PBEsol on rescaled r²SCAN geometries predicts that the point defect V(C)^0 in Ti3SiC2 (P63/mmc) (reference state for the removed atom: pure C) (remark: not checked against measurements) has a formation energy of 2.41 eV.

PBEsol on rescaled r²SCAN geometries predicts that the point defect V(Ta)^0 in Ta (P42/mnm) (lowest-energy Ta site) (remark: not checked against measurements) has a formation energy of 3.07 eV. Experiment gives Ta (Im-3m) a vacancy formation energy of 2.9 eV (uncertainty 0.4, possibly spread of several experiments).

r2SCAN predicts that the point defect V(Nb)^0 in NbSi2 (P6222) (reference state for the removed atom: pure Nb) (remark: not checked against measurements) has a formation energy of 3.98 eV.